compound, symmetry, theory, volume [Å³ per atom]
Mo2O5, "C2/m, no. 12", r2SCAN+U, 15